Simulation summary

Task: estimate the B3LYP-D4/C-PCM result for the aqueous oxidation of the Si-Si bond of Si(SiH3)2(OH)-SiH3 (a cluster model of silicon) by HO2⁻ (6 further explicit waters, etchant at 1 mol/L, multistep oxidation) (remark: this method missed its lab check).
Answer: free-energy increase ΔG at 25 °C between the two states identified by ωB97M-V as setting the barrier 52.1 kJ mol⁻¹

Task: estimate the CCSD(T)//ωB97X-D3(BJ) result for the gas-phase dissociative electron attachment e⁻ + BCl(OEt) → BCl + OEt⁻ (remark: not checked against measurements).
Answer: 0 K thermochemical threshold energy 2.38 eV

Task: estimate the PBEsol result for Ru (space group P6$_{3}$/mmc) (constant hydrostatic P = 4 GPa, tension ∥ [2$\bar{1}$$\bar{1}$0], other σ$_{ij}$ relaxed, σ and ε referenced to the state under P alone).
Answer: true tensile stress at 1% strain 5.25 GPa, true tensile stress at 2.5% strain 12.3 GPa, true tensile stress at 5% strain 21.9 GPa, true tensile stress at 7.5% strain 28.6 GPa, true tensile stress at 10% strain 32.6 GPa and true tensile stress at 12.5% strain 33.6 GPa

Task: estimate the transition-state theory on optB88-vdW//r2SCAN+rVV10 result for MoCl5 adsorbed on amorphous SiO2 with 4.1 OH per nm² (1.45 nm² cell) (remark: not checked against measurements; one patch of a glass that a learned potential made; the slab has a lower form).
Answer: Arrhenius activation energy E$_{a}$,des for desorption of the intact molecule, T = 250 °C 1.09 eV, log10 of the first-order rate constant for molecular desorption in s⁻¹ at 150 °C 4.8, log10 of the first-order rate constant for molecular desorption in s⁻¹ at 250 °C 7.4, log10 of the first-order rate constant for molecular desorption in s⁻¹ at 350 °C 9.0 and log10 of the first-order rate constant for molecular desorption in s⁻¹ at 450 °C 10.2

Task: estimate the HSE06 ΔSCF on r2SCAN geometries result for a Zn atom (neighbours O at 1.94, 1.96 and 2.08 Å; H at 1.58 Å; nearest metal Zn at 3.02 Å; 1.58 Å from the defect) at interstitial H (charge -1; as H on metal; nearest metals Zn at 1.6 Å, Zn at 1.7 Å, Zn at 3.0 Å, Ga at 3.1 Å and Zn at 3.2 Å) in amorphous form of InGaZnO$_{4}$ (remark: not checked against measurements; a learned potential made the glass; usually not the lowest form at this charge; without the cell's charged background, about 0.2 eV higher per unit of positive charge).
Answer: E$_{B}$(Zn 2p) − ⟨E$_{B}$(Zn 2p, defect-free film)⟩ -0.30 eV

Task: estimate the a mean-field microkinetic model on rev-vdW-DF2 (worse than guessing on published processes) result for the thermal ALD process for Mo$_{3}$Si with MoF$_{6}$ as the first precursor and SiH$_{4}$ as the second reactant on Si-terminated Mo$_{3}$Si(110) (doses: 10 Pa for 2 s then 100 Pa for 10 s, with 5 s purges) (remark: this model missed its lab check; some by-products' volatility is assumed; saturation is unsure, as dense layers rebuild the surface; self-limited growth, off the film's composition).
Answer: net number of Mo atoms deposited per unit area per cycle at 100 °C 0.33 atoms/nm² and net number of Si atoms deposited per unit area per cycle at 100 °C 0.66 atoms/nm²

Task: estimate the PBEsol result for Pca2₁ Hf$_{0.5}$Zr$_{0.5}$O$_{2}$ with 6.25% Si on the cation sites ((111)-oriented film at -1% biaxial strain, single Hf$_{15}$Zr$_{15}$Si$_{2}$O$_{64}$ special quasirandom structure, lowest unconstrained polarization-switching path found for 32 formula units) (remark: not checked against measurements; the path passes a structure below both polar states).
Answer: polarisation switching barrier 7.6 meV per formula unit

Q: What does PBEsol on r2SCAN+rVV10 geometries give for an unsupported (100) nanosheet of 6 cation layers taken from the θ polymorph of Al$_{2}$O$_{3}$ (C2/m) (indexed on a 11.8 × 2.9 × 5.6 Å cell, 2×1 cell, with 2 × (O replaced by NH) on each face per 33 Å² cell) (remark: not checked against measurements; sensitive to the arrangement of H)?
A: The magnitude of the vacuum-level offset between the two faces is 0.00 eV.

Q: What does LDA on r2SCAN+rVV10 geometries give for a substrate-free Hf$_{0.5}$Zr$_{0.5}$O$_{2}$ film with a thickness of 6 cation layers, cut parallel to the (001) plane of the polar Pca21 crystal (4 H$_{2}$O adsorbed per side and 1 H⁺ moved to the negative side from the positive side for every 26 Å², alternately stacked Hf and Zr planes, polar direction parallel to c) (remark: not checked against measurements; some molecules are loosely bound and turn easily; sensitive to the arrangement of H)?
A: The vacuum level of the positively polarized surface relative to the negatively polarized surface is -0.17 eV.

Q: What does r²SCAN give for H at an interstitial site in amorphous In-Ga-Zn oxide (In:Ga:Zn = 4:2:3 at. ratio) (charge state +1, OH group bound to Ga (1.88 Å) and In (2.12 Å) through O, H···O distance to the next O 1.63 Å) (remark: a learned potential made the glass; this method's wavenumbers just missed their lab check)?
A: The harmonic vibrational frequency of the O-H stretch is 2780 cm-1, the interatomic distance of the O–H bond is 1.012 Å and the H Bader charge is 0.62 e.

Task: estimate the r2SCAN + transition-state theory with r2SCAN vibrations result for the Pt vacancy on Al-terminated fluorite PtAl2(111) (ideal cut, lowest-energy termination) (remark: this method missed its lab check on pure metals' adatoms).
Answer: log10 of the defect diffusivity in cm²/s at 300 °C -20.2, log10 of the surface mass-transport diffusivity δD (cm³/s) at 100 °C, stoichiometric crystal -59.4, log10 of the surface mass-transport diffusivity δD (cm³/s) at 300 °C, stoichiometric crystal -41.5 and log10 of the surface mass-transport diffusivity δD (cm³/s) at 400 °C, stoichiometric crystal -36.5

Q: What does PBEsol on r2SCAN+rVV10 geometries give for Sm substituting for Hf at the 180° domain wall on (010) in ferroelectric orthorhombic (Pca2_1) Hf$_{0.5}$Zr$_{0.5}$O$_{2}$ (sign change of the tetragonal order parameter at a locally Pbca wall, polar sheets in register, layer-by-layer cation order along c, charge -1 defect at (x, y, z) = (0, 0, 0) of the nonpolar parent cell, one every 53 Å² of wall) (remark: not checked against measurements; uncorrected for its images' field, which can attract the wall)?
A: The binding energy of the defect to the domain wall, positive for attraction is 0.054 eV and the absolute domain-to-domain energy difference of the defect is 0.000 eV.

Q: What does PBEsol on r2SCAN+rVV10 geometries give for an unsupported 4-cation-layer slab model of the rutile (P42/mnm) GeO$_{2}$ (110) surface (2×1 slab model with a 36 Å² cross section, 5 H$_{2}$O added to each of its two faces) (remark: not checked against measurements)?
A: The energy above the bulk rutile polymorph (P42/mnm) plus free H$_{2}$O at 0 K is -313.1 meV per cation.

Q: What does PBE0-D3(BJ)/SMD//B3LYP-D4 give for the oxidative attack of peracetic acid on the Ge–Si bond of GeH(GeH$_{3}$)$_{2}$–SiH$_{3}$ (a cluster mimicking SiGe) in aqueous medium (single-step oxidation in 1 M etchant, 3 extra water molecules treated explicitly) (remark: this method missed its lab check)?
A: The G$_{rel}$ of the reactant complex (RC) at 25 °C, with the infinitely separated reactants set to zero is 19.4 kJ mol⁻¹, the Gibbs energy of the transition state relative to the separated reactants (Ge-O forms, Si-O forms, Ge-Si breaks, O-O breaks and 4 H transfers, 25 °C) is 96.4 kJ/mol and the Gibbs free energy of the product complex relative to the separated reactants at 25 °C is -378.0 kJ mol⁻¹.

Task: estimate the TASK result for DB_As (back bonds to two Ga and one In) near the interface of Al$_{2}$O$_{3}$ with (110)-oriented In$_{0.5}$Ga$_{0.5}$As (interface 2: lower (110) face of In$_{0.5}$Ga$_{0.5}$As abutting Al$_{2}$O$_{3}$, 1.0 Å into In$_{0.5}$Ga$_{0.5}$As) (remark: one site in one model; one charge is only metastable; the same calculation in HSE06 failed its lab check on Si and SiC).
Answer: 0/-1 CTL relative to the In$_{0.5}$Ga$_{0.5}$As VBM -0.20 eV

Q: What does RPBE//rev-vdW-DF2 give for the dissociation of adsorbed SiHCl$_{2}$ into adsorbed SiCl$_{2}$ and H on Mo(321) (remark: a reactant or product has no intact minimum; further bonds break past the saddle)?
A: The intrinsic activation energy of the surface step, from the adsorbed reactant is 0.10 eV.